First-principles data

[HSE06 hybrid DFT] Ga4SiO8 (space group C2/m): calculated bandgap energy = 4.60 eV
[HSE06 hybrid DFT] LiTl(CN)4 (space group P-43m): calculated bandgap energy = 6.07 eV
[r2SCAN meta-GGA] SmNi2As2 (space group P4/nmm) (remark: 4f levels left out): calculated bandgap energy = 0.00 eV
[DD-r²SCANH with spin-orbit coupling] CaCd3Se4 (space group P-43m): calculated bandgap energy = 2.51 eV
[r2SCAN meta-GGA] LaMnFeSi2 (space group P4/nmm): calculated bandgap energy = 0.00 eV
[r2SCAN meta-GGA] Nd2NiAl4Ge2 (space group I4/mmm) (remark: 4f levels left out): calculated bandgap energy = 0.00 eV
[HSE06 hybrid DFT] sodium bismuthate(V) (space group Pnma): calculated bandgap energy = 1.48 eV [observed: NaBiO3 (R-3): band gap = 2.53 eV]
[TASK] CaAgPO4 (space group Cmcm): calculated bandgap energy = 3.69 eV
[HSE06 hybrid DFT] Sr3(SH)4S (space group C2): calculated bandgap energy = 4.57 eV
[HSEsol] Ge5Te6 (space group C2/c): calculated bandgap energy = 0.18 eV
[DD-RSH-CAM with spin-orbit coupling] ZnTiNb2O8 (space group P2): calculated bandgap energy = 5.03 eV
[r2SCAN meta-GGA] Ag2Cu2O3 (space group I41/amd): calculated bandgap energy = 0.79 eV [observed: Ag2Cu2O3 (I41/amd): optical gap = 2.2 eV (direct, RF magnetron sputtered film)]
[DD-RSH-CAM with spin-orbit coupling] CuAl3P2Se2 (space group P-4m2): calculated bandgap energy = 2.39 eV
[HSE06 hybrid DFT] TlSc(SO4)2 (space group P-3m1): calculated bandgap energy = 6.02 eV
[HSE06 hybrid DFT] Ba3SbBO3 (space group P63/mmc): calculated bandgap energy = 2.35 eV
[HSE06 hybrid DFT] La2GeP (space group Cmcm): calculated bandgap energy = 0.00 eV